BiBaBS₄ in C2/m, No. 12, (001) facet, 2 S termination above B
functional: r²SCAN
tensile surface stress averaged over directions: 0.0 N/m

chalcopyrite GaAlAs2 in I-42d, Si on Ga's site, in the growth that favours it most
functional: r²SCAN with HSE06 band edges
remark: further charges may be stable
formation energy with Fermi level in mid gap: 0.51 eV

Al₂CuAgSe₄ in I-42m, No. 121, F_Se defect
functional: r²SCAN with HSE06 band edges
transition level above valence band (+1/-1): 1.07 eV
transition level below conduction band (+1/-1): 0.67 eV

Cr₃AlMn₂Se₈ in R-3m, No. 166, (01-12) facet, half a plane of Mn termination above 2 Se and AlCr, from the bulk band edges
functional: HSE
electron affinity: 4.61 eV

Bi₂Se₂S in Pnma, No. 62, Sn_Bi defect, 4c site (0.01, 0.25, 0.17), most favorable growth conditions for this defect
functional: r²SCAN+rVV10 with HSE06 band edges
remark: further charges may be stable
formation energy with Fermi level at valence band top (charge +1): 0.01 eV
formation energy with Fermi level at valence band top (charge 0): 0.69 eV
formation energy with Fermi level at valence band top (charge -1): 1.34 eV

TaSb₂ in C2/m, No. 12, (20-1) facet, Sb termination above Sb and Ta
functional: r²SCAN
work function: 4.83 eV

C₁₀H₁₄CuIS₂ in C2/m, No. 12
functional: r²SCAN+rVV10
energy above hull: 94 meV/atom
cohesive energy: 4.43 eV/atom
density: 2.05 g/cm³
formation energy with spin-orbit coupling: -0.089 eV/atom

Na14Cd2O9 in P-3, Na vacancy, site 2c at 0 0 0.25
functional: r²SCAN with HSE06 band edges
remark: further charges may be stable
zero phonon line (electron capture at charge 0): 1.51 eV
relaxation energy (electron capture at charge 0): 0.81 eV
mean phonon energy (electron capture at charge 0): 39 meV
lower bound on the Huang Rhys factor (electron capture at charge 0): 20.9
classical barrier to nonradiative capture (electron capture at charge 0): 0.15 eV
emission peak if radiative (electron capture at charge 0): 0.70 eV

Co2Ni3Cu in P4/mmm, (100) surface, ending in Co2Cu over 3 Ni and, on the other side, ending in 3 Ni over Co2Cu
functional: r²SCAN
mean surface energy: 2.44 J/m²
mean tensile surface stress averaged over directions: 1.5 N/m

Na2UO4 in Pbam, (010) surface, ending in NaO over O
functional: r²SCAN
tensile surface stress averaged over directions: -0.2 N/m

Ga3AlSb4 in P-43m, (210) surface, ending in half a plane of Ga over 2 Sb
functional: r²SCAN+rVV10
surface energy: 0.95 J/m2

IrYSi₃ in I4mm, No. 107, (100) facet, IrYSi3 termination above IrYSi3
functional: r²SCAN
work function: 4.30 eV

Al₈Mn₄Pr in I4/mmm, No. 139, (101) facet, PrMn₂Al₂ termination above Al
functional: r²SCAN
work function: 3.62 eV

Fe3Al2B2 in P2/m, (100) surface, ending in Al over Fe and FeAlB
functional: r²SCAN
work function: 4.35 eV

GaFe₁₄Mn in Cmmm, No. 65, (110) facet, Fe₃Ga termination above 4 Fe
functional: r²SCAN
work function: 4.16 eV

rock-salt CaO, (100) facet, CaO termination above CaO
functional: r²SCAN
surface energy: 0.79 J/m2
experimental value: CaO (Fm-3m): mean surface energy = 1.31 J/m² (296 K, total surface energy, heat of solution)

α-Al₂O₃, C_O–Cuᵢ complex
functional: HSE
remark: C_O–Cu_i(+5) can rearrange into a lower defect; C_O–Cu_i(+5) may not be converged; the host may rearrange around C_O–Cu_i(+5); a level of C_O–Cu_i may be missing
binding energy (positive if they attract) (C_O(+3) + Cu_i(+2) → C_O–Cu_i(+5)): -0.88 eV

ScBi₂YO₆ in R3, No. 146, (11-20) facet, O termination above O, O and YBi₂Sc, from the bulk band edges
functional: r²SCAN
ionization energy: 6.26 eV

ZnCdGe₂P₄ in I-4, No. 82, O_P defect
functional: r²SCAN with HSE06 band edges
transition level above valence band (+1/0): 0.91 eV
transition level below conduction band (+1/0): 0.93 eV
transition level above valence band (0/-1): 0.93 eV
transition level below conduction band (0/-1): 0.92 eV

HgMgS₂ in P3m1, No. 156, self-trapped hole (STH)
functional: r²SCAN
remark: no self-trapped carrier was found
trapping energy: 0.00 eV

Bi₃SbSe₆ in P2₁/m, No. 11
functional: r²SCAN+rVV10
energy above hull: 24 meV/atom
cohesive energy: 3.04 eV/atom
density: 6.94 g/cm³
formation energy with spin-orbit coupling: -0.297 eV/atom

wurtzite BeO, interstitial Co (Coᵢ) diffusion, +1 charge state, unpaired electrons: 2
functional: r²SCAN
migration barrier (within the (0 0 1) plane): 0.98 eV
upper bound on the migration barrier (in all three dimensions): 1.40 eV

Fe3Al2Si3 in P-1, Ga on Si's site, site 2i at 0.46 0.59 0.65, in the growth that favours it most
functional: r²SCAN with HSE06 band edges
remark: further charges may be stable
formation energy with Fermi level in mid gap: 0.03 eV

CuTe₂I in P2₁/c, No. 14
functional: r²SCAN+rVV10
layer electron affinity: 4.20 eV
layer thickness between outermost nuclei: 3.39 Å
layer spacing in the crystal: 5.78 Å
shortest contact between layers: 3.55 Å

β-Ga₂O₃ in C2/m, No. 12, Ge_Ga–N_O complex
functional: r²SCAN
remark: the host may rearrange around Ge_Ga–N_O(+3)
binding energy (positive if they attract) (Ge_Ga(+1) + N_O(+2) → Ge_Ga–N_O(+3)): -0.89 eV

baddeleyite-type HfO₂, Mg_Hf–Y_Hf complex
functional: HSE
metastable transition level above valence band (-1/-2): 1.96 eV
metastable transition level below conduction band (-1/-2): 3.72 eV
metastable transition level above valence band (-2/-3): 1.25 eV
metastable transition level below conduction band (-2/-3): 4.44 eV

Ru₇Mo in P-6m2, No. 187, V_Ru× defect, Ru-rich chemical potentials, position 3j, (x, y, z) = (0.5, 0.5, 0)
functional: r²SCAN
unrelaxed formation energy: 2.88 eV
change of net moment: 0.0 μB

cubic Y₂O₃ in Ia-3, No. 206, Si_Y–V_Y complex
functional: HSE
remark: the host may rearrange around Si_Y–v_Y(+1); the host may rearrange around Si_Y–v_Y(0)
metastable transition level above valence band (+1/0): 1.84 eV
metastable transition level below conduction band (+1/0): 3.82 eV

Ga₃IrScY₂Ge₂ in Amm2, No. 38, (001) facet, Ir termination above 2 Ga
functional: r²SCAN
work function: 4.24 eV

MgGeN₂ in I-42d, No. 122, Ge_Mg defect
functional: DD-RSH-CAM
remark: further charges may be stable
transition level above valence band (+2/0): 3.90 eV
transition level below conduction band (+2/0): 0.71 eV

SnCuDy in P6₃mc, No. 186, Cu/Sn site exchange, charge: 0
functional: r²SCAN
energy to exchange two nearby atoms: 2.18 eV

GaAg₂Ca₅ in I4/mcm, No. 140, (101) facet, half a plane of Ca termination above Ca and Ag
functional: r²SCAN
surface energy: 0.69 J/m2